## TiTa2V2B6 (Cmmm)
r²SCAN results
PDOS(E$_F$) of titanium 3d orbitals per eV per atom of Ti: 0.28
PDOS(E$_F$) of tantalum 5d orbitals per eV per atom of Ta: 0.22
PDOS(E$_F$) of vanadium 3d orbitals per eV per atom of V: 0.60
PDOS(E$_F$) of boron 2p orbitals per eV per atom of B: 0.037